Simulation summary

We ran r²SCAN on Mo substituting for Al at the Σ5 (310)[001] symmetric tilt grain boundary in CsCl-type NiAl (substituting for Al 1.3 Å from the boundary plane, one solute atom per 0.78 nm²) (remark: not checked against measurements) and found that its solute segregation energy, referenced to a substitutional site in bulk NiAl (negative values favour segregation) is -0.05 eV.